{"formula": "Fe(SeO3)F", "sg": "P2_1/c, monoclinic", "xc": "r²SCAN+U", "first-order pressure coefficient of the electronic gap [meV/GPa]": 7.7, "calculated hydrostatic deformation potential of the gap (dE_g/dlnV) [eV]": -0.50, "logarithmic volume derivative of the magnetic moment": 0.02, "hydrostatic bulk modulus [GPa]": 64.0}
{"formula": "intermetallic MoAl5", "sg": "R-3c, rhombohedral", "xc": "r2SCAN", "elastic stiffness C11 [GPa]": 237, "elastic stiffness C12 [GPa]": 59.3, "elastic stiffness C13 [GPa]": 76.5, "elastic stiffness C33 [GPa]": 299, "elastic stiffness C44 [GPa]": 111, "elastic stiffness C14 [GPa]": 4.6}
{"formula": "RbPbInBr6", "sg": "P-31c", "xc": "r²SCAN+rVV10", "rubidium electric field gradient (V_zz) [×10²¹ V/m²]": -0.178, "rubidium electric field gradient (EFG) asymmetry parameter": 0.00, "magnitude of C_Q(Rb) [MHz]": 0.575, "frequency of the uppermost Rb NQR line [MHz]": 0.288, "lead electric field gradient (V_zz) [×10²¹ V/m²]": 4.69, "lead electric field gradient (EFG) asymmetry parameter": 0.00}
{"formula": "Ba2GaGeAs", "sg": "Pmmn, orthorhombic", "xc": "HSE06", "calculated band-gap energy [eV]": 0.12}